With RPBE//rev-vdW-DF2, we obtain for Mo(PF2)2(PF3)2 adsorbed on the Mo (110) facet (remark: the same calculation in rev-vdW-DF2 missed its lab check; some starts fell apart, so it may be short-lived) a formation energy w.r.t. Mo(s) + HF(g) + PH3(g) + H2(g) of -6.41 eV.
Calculations on bare, step-free Os2Al3-type Ru2Al3(101) surface with Al as the terminating layer (cut with its top layer 0.58 Å above the next (Al) layer, termination variant 1, primitive surface cell) with r2SCAN yield a relaxation of the surface layer spacing d12 (positive if it expands) of -43.0 %.
With LAK on r2SCAN geometries, we obtain for an O atom (bonded to 2 Ga and 1 Zn; 2.75 Å from the defect) at an O vacancy holding two H (charge +2; as one H on metal and a hydroxyl; the missing O was bonded to 1 In, 1 Ga and 2 Zn; nearest metals Ga at 1.9 Å, Zn at 2.1 Å, Zn at 2.5 Å, In at 2.6 Å and Ga at 3.5 Å) in a-InGaZnO4 obtained at a quenching rate of 3 K ps⁻¹ (remark: such values missed their lab check; a learned potential made the glass; includes a lasting rearrangement of the glass) a ¹⁷O quadrupole coupling C_Q (eQV_zz/h) of 3.96 MHz.
With r2SCAN + Landauer transport, we obtain for the hcp Ru (10-12)[1-210] symmetrical tilt grain boundary containing H (interstitial, 1.46 solute atoms per nm²) (remark: this method missed its lab check on pure metals' clean boundaries; may not be converged) an excess specific resistance relative to the clean boundary of -0.003 fΩ m², a RA product of 0.541 fΩ m², an average reflection probability R of 48.5 % and a Landauer G/A of 0.8971 ×10¹⁵ S/m².
Calculations on the surface reaction C2H5* + O* ⟶ CH3CH* + OH* on the Cu(111) slab with rev-vdW-DF2 (remark: this method missed its lab check) yield a reaction barrier referenced to the separately adsorbed reactants of 1.08 eV.
With BEEF-vdW on rescaled rev-vdW-DF2 geometries, we obtain for B substituting for one Si atom in the topmost atomic layer of Si-terminated C54 TiSi2(111) (axes a < b < c) (remark: the same calculation in rev-vdW-DF2 missed its lab check on pure metals; the clean surface is partly reconstructed) a ΔE for host + BH3(g) → host with B in place of one Si + 3/2 H2(g) + Si(s) of -0.11 eV and an energy of the impurity at this site relative to the same kind of site 4.4 Å deep (negative means more stable here) of -0.62 eV.
Calculations on an O atom (bonded to 3 In and 1 Ga at 1.90 to 2.45 Å) in amorphous In-Ga oxide (In:Ga = 2:1) (defect-free, quenched sample 2) with r2SCAN with semicore states (remark: such values missed their lab check; a learned potential made the glass) yield a ¹⁷O quadrupole coupling C_Q (eQV_zz/h) of 1.63 MHz.
Calculations on dissociative electron capture by gaseous SiHClBrI to give SiHClBr + I⁻ with ωB97M-V//ωB97X-D3(BJ) (remark: not checked against measurements) yield a thermochemical threshold at 0 K of 0.15 eV.
Calculations on the 10 O atoms (those within 4 Å of the defect) at interstitial H (charge -1; as H on metal; nearest metals In at 1.9 Å, In at 1.9 Å, In at 2.8 Å, Zn at 3.0 Å and Zn at 3.2 Å) in amorphous InGaZnO_x (In/Ga/Zn molar ratio 5/1/6) with r2SCAN (remark: not checked against measurements; a learned potential made the glass; usually not the lowest form at this charge; without the cell's charged background, about 0.2 eV higher per unit of positive charge) yield an average initial-state O 1s core-level binding energy shift relative to the same atoms in the defect-free structure of -0.05 eV.
With CCSD(T)//ωB97X-D3(BJ), we obtain for the gas-phase dissociative electron attachment e⁻ + NEtMe2 → NMe2 + C2H5⁻ (parent molecule: ethyldimethylamine) (remark: not checked against measurements) a thermochemical threshold at 0 K of 3.53 eV.
With r2SCAN on r2SCAN+rVV10 geometries, we obtain for one CO2 molecule in CH2-bridged OSG (SiCOH) with CH2 at 25% of the bridging sites (modeled as Si32C16O48H32) (at one cell's lowest site, centred 2.7 Å from the nearest atom of the undisturbed glass, closest contact O to H 2.53 Å) (remark: not checked against measurements; the glass is a bond-switching model) an E_sol (vs. free gas, < 0 if bound) of -0.16 eV.
Calculations on an interstitial Pd atom in α-trisilicon tetranitride with HSE06 (remark: a lower state may be missing; less sure for a partly filled d or f shell; a charge may not be stable; the carriers may be the host's own; the host's gap may be too narrow; this method missed its lab check) yield a (-2/-4) charge transition level above the VBM of 5.90 eV and a (-2/-4) charge transition level below the CBM of 0.23 eV.
With RPBE-D3//r2SCAN+rVV10, we obtain for CH4/a-SiO2 (4.1 F nm⁻²) (coverage 0.69 per nm², intact) (remark: not checked against measurements; one small patch, and a learned potential made the glass; the surface is metastable, as it has a lower form) an adsorption energy E_ads (negative = exothermic) of -0.21 eV.
With r2SCAN (VASP), we obtain for Sn_Ag at the (111) intrinsic stacking fault in elemental silver (Fm-3m, no. 225) (remark: this method missed its lab check) a Δγ per 1% of sites (dilute random solution estimate) of -1.8 mJ/m².
With PBEsol, we obtain for the band of the bend of CH bonded to two C (mixed with the skeletal bend at CH bonded to two C and Hf; the 4th highest in wavenumber of 7 such; one mode per cell) at the reacting site after the step O-H* + Hf(MeCp)2Me(OMe) → O-Hf(MeCp)2(OMe)* + CH4 on (0001)-oriented α-Al2O3 with a hydroxylated surface (15.3 bridging OH sites/nm²) (1.4 nm² cell) (remark: not checked against measurements; the product may have lower forms; rough, from few k-points) an IR intensity per cell summed over both in-plane directions of 9.4 km/mol.
Calculations on an isolated neutral Br–Os atom pair (lowest electronic state found, classical scattering by the repulsive part of the potential, by centre-of-mass energy) with scalar-relativistic MP2 (remark: not checked against measurements) yield a σm at 100 eV of 4.83 Å², a σm at 300 eV of 3.18 Å², a σm at 1000 eV of 1.80 Å² and a σm at 3000 eV of 0.997 Å².
With CCSD(T)//PBE0-D3(BJ), we obtain for the gas-phase reaction Zr(NMe2)3(NEtMe) → ZrH(NMe2)3 + MeN=CHMe (remark: not checked against measurements; the saddle lies below the separated products) a one-step enthalpic barrier at 298 K of 156.5 kJ mol⁻¹.
Calculations on tetrakis(ethylmethylamido)hafnium adsorbed on a full inhibitor layer of acetic acid (bound by AcOH → C2H3O2* + ½ H2; 7.4 per nm²), less one molecule per cell, on bare W(110) surface (1.48 nm² cell) with r2SCAN+rVV10 (remark: not checked against measurements) yield a molecular adsorption energy (negative if bound) of -0.60 eV.
With r2SCAN ΔSCF on r2SCAN+rVV10 geometries, we obtain for an N atom (in C6H18N3Sn; bonded to 2 C and Sn) of reacted Sn(NMe2)4 (split into C6H18N3Sn (on Ti) and C2H6N (on Ti)) on bare TiN(100) (coverage 0.86 per nm²) (remark: its lab check passed, but had no case like this; other products may be lower; the hole is probably overscreened in this small cell; a charge-transfer final state, so the main line may lie higher) a N 1s core-level binding energy relative to EF (calibrated against one experimental peak) of 398.53 eV, a N 1s core-level shift with respect to the substrate line of 1.31 eV and a final-state contribution to the N 1s core-level shift relative to the substrate peak of 1.63 eV.
Calculations on an O atom (neighbours In at 2.05 Å (which has 4 O), In at 2.07 Å (5 O), In at 2.08 Å (5 O)) in In2O3 with an amorphous structure (defect-free, quenched sample 2, 1 eV broadening, energy scale calibrated to ZnO's measured peak) with LAK with a full core hole on r2SCAN geometries (remark: such values missed their lab check; a learned potential made the glass) yield a photon energy at which the O K-edge absorption cross section first reaches 0.25 Mb of 531.39 eV, a normalized first moment of the O K-edge XAS spectrum over 528–548 eV of 538.26 eV, an oxygen K-edge absorption peak energy (1st of 3 peaks) of 534.0 eV, a hν at the 2nd of 3 O K-edge absorption maxima of 537.4 eV and an oxygen K-edge NEXAFS peak position (3rd peak out of 3) of 539.4 eV.
With r2SCAN-D4//ωB97X-D3(BJ), we obtain for gaseous AlH2(NH3) (name: amminedihydridoaluminium) (remark: not checked against measurements) a vertical ionization energy of 6.56 eV, an ionization energy (adiabatic) of 5.69 eV, an adiabatic electron affinity (anion is a weakly bound complex of fragments) of 0.16 eV and a VDE of the anion (dissociated into weakly bound fragments) of 1.36 eV.
With r2SCAN+rVV10, we obtain for monolayer α-In2Se3 (tetrahedral side down) atop monolayer α-In2Se3 (tetrahedral side up) in the AcBbA BcCaB arrangement (under a vertical pressure of 1 GPa, sites lettered from the bottom, anions in capitals) (remark: not checked against measurements; a layer's own planes slip at some shifts, so it may keep its form only by symmetry) an interlayer separation measured between the facing planes of atoms of 2.953 Å, an electrostatic potential of the top vacuum region relative to the bottom one of -2.7 mV, a rigid-layer shear mode frequency of 14.9 cm^-1, a rigid-layer breathing mode frequency of 26.7 cm^-1, an avg. ESP at upper-layer atoms minus avg. ESP at lower-layer atoms of -3.6 mV and a net electron gain of the top layer from the bottom layer of 0.53 ×10¹² cm⁻².
With ωB97M-V//ωB97X-D3(BJ), we obtain for gaseous (SiH2O)3 (name: cyclotrisiloxane) a cation energy change on optimisation from the neutral molecule's geometry of -0.17 eV.
With transition-state theory with Eckart tunneling on r2SCAN-D4//ωB97X-D3(BJ), we obtain for the metathesis reaction NbF5 + SiH2Cl2 → NbClF4 + SiH2ClF in the gas phase (remark: not checked against measurements) a log10(k∞/cm³ molecule⁻¹ s⁻¹) at 100 °C of -20.7, a log10(k∞/cm³ molecule⁻¹ s⁻¹) at 200 °C of -19.4, a log10(k∞/cm³ molecule⁻¹ s⁻¹) at 300 °C of -18.5 and a log10(k∞/cm³ molecule⁻¹ s⁻¹) at 400 °C of -17.9.